DFT results

We ran PET-MAD-S 1.6 (machine-learned potential) on trigonal Si$_{4}$Ge$_{3}$C (space group #156) (remark: doubtful: the cell and its end members may not have kept one structure) and found that its mixing energy relative to SiC and SiGe in the P63mc structure is 345.2 meV atom⁻¹.

We ran AM05 on trigonal Si$_{4}$GeC$_{3}$ (space group #156) (remark: doubtful: it includes the strain energy of another functional's geometry) and found that its mixing energy relative to SiC and SiGe in the P63mc structure is 243.4 meV atom⁻¹.

When trigonal Si$_{2}$GeC (space group #156) is calculated with rev-vdW-DF2 (remark: doubtful: it includes the strain energy of another functional's geometry), the mixing energy relative to SiC and SiGe in the P63mc structure is 473.8 meV atom⁻¹.